With r²SCAN, we obtain for YSc$_{2}$HfAs$_{4}$ (P2/m) a shortest Sc–As distance of 2.71 Å, a shortest Hf–As distance of 2.75 Å and a shortest Y–As distance of 2.82 Å.